Computed values

When a surface Ru atom (bonded to 9 Ru, and to Si of the adsorbate; level with the adsorbate-free surface's top heavy atom; one of 3 alike) beside reacted SiCl2 (split into ClSi (on Ru) and Cl (on Ru)) on clean Ru(0001) surface (at a coverage of 0.99/nm²) is calculated with r²SCAN ΔSCF on r²SCAN+rVV10 geometries (remark: its lab check passed, but had no case like this; other products may be lower), the core-level Ru 3d5/2 binding energy (from the Fermi level, calibrated to one measured line) is 279.59 eV, the core-level Ru 3d5/2 binding-energy shift (relative to the substrate's own line) is -0.40 eV, the initial-state part of the Ru 3d5/2 shift (relative to the substrate's own line) is -0.38 eV and the final-state (screening) part of the Ru 3d5/2 shift (relative to the substrate's own line) is -0.02 eV.